Computed values

We ran DFT-HSE06 on a complex of S incorporated on the C sublattice and B incorporated on the C sublattice in 4H-carborundum (4H polytype, charge 0, spin 1/2, on the hexagonal site of C and the quasi-cubic site of C, about C1 symmetry, nucleus: Si with 3 C at 1.84 Å and 1 S at 2.28 Å, with the most spin) (remark: probably depends on the cell's size; the isotropic part lacks core polarization) and found that its ²⁹Si A-tensor principal component of least magnitude is -18.3 MHz, its middle principal silicon-29 HFC value by magnitude is -18.5 MHz and its largest-magnitude principal component of A(²⁹Si) is -101 MHz.
When Pb incorporated on the Si sublattice in beta-trisilicon tetranitride (space group P6₃/m) (charge -1, spin 1/2, about Cs symmetry, nucleus: Si with 4 N at 1.65 to 1.76 Å, 3.04 Å from the atom with the most spin, mean of 2 alike) is calculated with DFT-HSE06 (remark: this charge is never the stable one; the isotropic part lacks core polarization), the ²⁹Si A-tensor principal component of least magnitude is 7.00 MHz, the middle principal silicon-29 HFC value by magnitude is 8.82 MHz and the largest-magnitude principal component of A(²⁹Si) is 9.57 MHz.